Simulation summary

| Formula | Symmetry | System | Method | Electronic DOS in a window of about ±0.4 eV centered on the Fermi energy [states/eV per atom] |
|---|---|---|---|---|
| Ru₂Pt | R32, No. 155 | gold on the ruthenium site (next to 6 Pt and 6 Ru), 1 in 16 | LDA | 1.190 |
| InBP₂ | R3m, No. 160 | tellurium on the phosphorus site (4-fold site), 1 in 14 | LAK | 0.205 |